| Compound | Case | Functional | Remark | Average bond distance in metal layer 1 counting from the positively polarised surface [Å] | Average bond distance in metal layer 2 counting from the positively polarised surface [Å] | Average bond distance in metal layer 3 counting from the positively polarised surface [Å] | Average bond distance in metal layer 4 counting from the positively polarised surface [Å] | Average bond distance in metal layer 5 counting from the positively polarised surface [Å] | Average bond distance in metal layer 6 counting from the positively polarised surface [Å] |
|---|---|---|---|---|---|---|---|---|---|
| a free-standing (001) film of 6 cation layers cut from polar orthorhombic (Pca21) HfO2 | polar axis c, with 2 × (O replaced by 2 F) on each face per 26 Å² cell, faces named by its polarization as cut | r2SCAN+rVV10 | not checked against measurements; the film left that phase as it relaxed, and what it became depends on the search | 2.076 | 2.111 | 2.109 | 2.109 | 2.111 | 2.076 |